Simulation summary

The reaction SiH3(NiPr2) → SiH3* + NiPr2* (dissociative adsorption) on bare monoclinic ZrO<sub>2</sub>(-111) (in-plane supercell area of 1.33 nm²) was studied in HSE06-D3(BJ)//r²SCAN+rVV10 (remark: not checked against measurements), where its reactant adsorption energy (negative if bound) equals -1.57 eV, its reaction energy ΔE<sub>r</sub> with respect to the isolated reactants equals -1.67 eV and its reaction energy from the separated reactants to the product, at the best site found equals -1.77 eV.
Within HSE06-D3(BJ)//r²SCAN+rVV10 with a ωB97M-V cluster correction, the reaction Si-H* + BCl3 → Si-Cl* + BHCl2 (ligand's swap with surface hydrogen) on Si(100)-(2×1):H (one H per dimer atom) (in-plane supercell area of 1.18 nm²) (remark: not checked against measurements) is found to have a reactant adsorption energy (negative if bound) of -0.34 eV, an E(separated products) − E(separated reactants) of -0.28 eV, a ΔE (separated reactants → adsorbed products, before desorption) of -0.45 eV and a desorption energy of the gaseous byproduct of 0.17 eV.